When CoNi3GeSi3 [No. 6] is calculated with PBEsol, the lattice constant a is 5.184 Å, the lattice constant b is 3.270 Å and the lattice constant c is 5.678 Å.